First-principles data

1. Al/Nb co-substituted Pca2₁ ZrO2 (Al on 12.5% of cation sites, Nb on 12.5% of cation sites), stress-free, one quasi-random Zr24Al4Nb4O64 cell, uniform polarization reversal with the polar and spacer layers swapping roles: r2SCAN+rVV10 (remark: this method missed its lab check; real films switch at far lower fields) intrinsic coercive field from the path's steepest slope (forward) 5.8 MV/cm, intrinsic coercive field from the path's steepest slope (backward) 5.2 MV/cm
2. electron-induced loss of a singly charged hydrogen cation from gas-phase AlH2Cl leaving neutral AlHCl and 2 free electrons: ωB97M-V//ωB97X-D3(BJ) (remark: not checked against measurements) thermochemical threshold energy at 0 K 17.06 eV
3. a-Si3N4 surface bearing 4.3 NH2 groups and 4.3 NH groups per nm², reaction toluidine → C7H8N* + H* (by N-H scission, opening one of the surface's Si-N bonds; toluidine = p-toluidine), 1.16 nm² cell, gas at 10 Pa: transition-state theory on rev-vdW-DF2//r2SCAN+rVV10 (remark: this method missed its lab check on sticking probabilities; its edge-sharing tetrahedra may be unusually reactive; one patch of a glass that a learned potential made; the slab has a lower form) Arrhenius activation energy of the reaction from the adsorbed state (250 °C) 1.46 eV, log10 of the rate constant of the reaction from the adsorbed state in s⁻¹ (250 °C) -2.1, log10 of the reverse rate constant in s⁻¹ (250 °C) -4.7, log10 of the reaction probability per collision (250 °C) -13.2
4. bond-breaking step that turns adsorbed AlH2I into adsorbed AlH2 plus iodine adatom on Al/Rh-terminated RhAl(110): rev-vdW-DF2 (remark: this method missed its lab check; a bond is so stretched that an adsorbate may be little more than its pieces; the barrier may be far too high, as the path may not begin at the reactant's lowest pose; the saddle is mainly another motion than the bond's breaking) activation barrier from the adsorbed reactant 0.61 eV
5. t-HfO2:Er (P42/nmc) with 6.25% Er on the cation sublattice and 1.56% charge-compensating V_O on the O sublattice, clamped to the polar phase's (111) plane at -2% biaxial strain, in its own lowest orientation, one quasi-random Hf30Er2O63 cell: r2SCAN (remark: not checked against measurements; the tetragonal cell is distorted, and is tetragonal only on average) mean optical permittivity 4.61
6. Σ5 (430)/(100)[001] asymmetric tilt grain boundary in bcc Mo: r2SCAN (remark: this method missed its lab check) grain boundary energy 2.156 J/m², excess volume per area 0.25 Å
7. Si2H6* + Cl* → SiH3SiH2* + HCl* on Si-terminated CoSi2(111): rev-vdW-DF2 (remark: not checked against measurements; an adsorbed state has a lower form, perhaps behind a barrier; a bond is so stretched that an adsorbate may be little more than its pieces) reaction energy (each species adsorbed separately) -0.36 eV
8. reaction Ru(C6H6)(chd)* → Ru(cyclo[CCHCHCHCHCH])(chd)* + H* on Ru/Si-terminated CsCl-type RuSi(110), chd: 1,3-cyclohexadiene: harmonic transition-state theory on optB88-vdW//rev-vdW-DF2 (remark: the same calculation in rev-vdW-DF2 missed its lab check on barriers; the barrier may be too low, as DFT didn't follow the whole path) log10 of the forward rate constant in s⁻¹ (200 °C) 7.6, log10 of the forward rate constant in s⁻¹ (300 °C) 8.4, log10 of the forward rate constant in s⁻¹ (400 °C) 9.0, log10 of the backward rate constant in s⁻¹ (300 °C, per site at unit coverages) -3.2, log10 of the reaction probability per collision from the gas (300 °C) -1.5
9. orthorhombic Hf0.5Zr0.5O2 between TiN(111) electrodes, O atom (bonded to 2 Hf at 2.13 to 2.62 Å and 3 Ti at 2.17 to 2.19 Å; 1.3 Å outside the electrode's outer plane that the polarization points away from) in a stack: LAK ΔSCF on r2SCAN geometries (remark: atoms' shifts narrowly missed their lab check; one small model of the interface; the stack's own moments are left out; the shift's zero is unsure by a few tenths of an eV) core-level O 1s binding-energy shift (relative to the mean line 3 to 5.5 Å from the metal in the orthorhombic Hf0.5Zr0.5O2) -0.11 eV
10. zinc-blende AlAs (F-43m), K on Al's site: HSE06 highest stable charge 1 e, lowest stable charge -2 e
11. non-crystalline InGaZnO4 formed by cooling at 270 kelvin per picosecond, Zn atom (bonded to 4 O at 1.96 to 2.02 Å), defect-free, quenched sample 1: LAK on r2SCAN geometries (remark: such values missed their lab check; a learned potential made the glass) quadrupole coupling C_Q of ⁶⁷Zn 19.7 MHz
12. isolated system of one neutral sodium atom and one neutral bismuth atom, lowest electronic state found, head-on collision, by centre-of-mass energy: scalar-relativistic MP2 (remark: not checked against measurements; lacks spin-orbit coupling, which matters here) distance of closest approach (at 1 eV) 2.189 Å, distance of closest approach (at 3 eV) 1.991 Å, distance of closest approach (at 10 eV) 1.653 Å, distance of closest approach (at 30 eV) 1.340 Å, distance of closest approach (at 100 eV) 1.046 Å
13. copper diffusion along the (10-12)[1-210] symmetric tilt grain boundary in hexagonal close-packed ruthenium: PBEsol (remark: the same calculation in r2SCAN missed its lab check) energy of the substitutional Cu above the most stable state of Cu there 0.00 eV, energy of the pair of substitutional Cu and a vacancy on Ru sites above the most stable state of Cu there 1.48 eV, energy of the Cu interstitial or interstitialcy above the most stable state of Cu there 3.56 eV
14. pristine Cu(111), reaction SiMe2(tBu)(NMe2) → SiMe2(tBu)* + NMe2* (SiMe2(tBu)(NMe2) = (tert-butyl)(dimethylamino)dimethylsilane), 0.88 nm² cell: r2SCAN+rVV10 Si-N distance at the transition state (a bond that the reaction breaks) 2.56 Å, lower bound on the transition state's imaginary frequency 160 cm-1
15. Pd5Pb3 (No. 15), r2SCAN structure, axes c < b < a: HSE06 + Boltzmann transport with a constant relaxation time (remark: the same calculation in r2SCAN missed its lab check on Hall coefficients for a constant mean free path) ordinary weak-field Hall coefficient at 295 K (negative if electron-like) (averaged over directions) -1.76 ×10⁻¹⁰ m³/C
16. α-cristobalite SiO2(101) with 4.9 Si-CH3 per nm² and adsorbed H2O2, coverage 0.61 per nm², intact: r2SCAN+rVV10 (remark: not checked against measurements) adsorption energy (negative if bound) -0.49 eV